DFT results

Formula & Symmetry & Method & Elastic constant C13 [GPa] & Elastic constant C33 [GPa] & Elastic constant C44 [GPa] & Poisson's ratio (Hill average) & Longitudinal speed of sound in a polycrystal [km/s] & Transverse speed of sound in a polycrystal [km/s] \\
\hline
BeCd2ZnS4 & R3m & PBEsol & 49.37 & 145.8 & 20.41 & 0.346 & 4.843 & 2.352 \\